DFT results

Calculations on an O atom (bonded to 2 In and 2 Zn; 2.63 Å from the defect) at an O vacancy holding two H (charge +2; as one H on metal and a hydroxyl; the missing O was bonded to 2 In and 2 Zn; nearest metals In at 2.1 Å, Zn at 2.1 Å, Zn at 2.4 Å, In at 2.8 Å and Zn at 3.0 Å) in In-Zn-O in the amorphous phase (In:Zn at. ratio 1:2) with DFT-r2SCAN (remark: not checked against measurements; a learned potential made the glass; without the cell's charged background, about 0.2 eV higher per unit of positive charge; with the core hole its sign may differ) yield an initial-state chemical shift of the O 1s binding energy from its mean in the defect-free film of 0.29 eV and an initial-state O 1s core-level binding energy shift relative to the same atom in the defect-free structure of 0.10 eV. Calculations on the band of the C-C stretch of CH bonded to two C (mixed with the Si-C stretch of C bonded to two C and Si; bend of CH bonded to two C; the 3rd highest in wavenumber of 3 such; one mode per cell) at the reacting site after the step O-H* + SiPh(OMe)3 → O-SiPh(OMe)2* + MeOH on hydroxylated alpha-Al2O3 (0001) carrying 15.3 × 10¹⁴ bridging OH/cm² (supercell cross-section 1.4 nm²) with rev-vdW-DF2 (remark: the product may have lower forms) yield a mean length of the bonds involved in the stretch of 1.405 Å.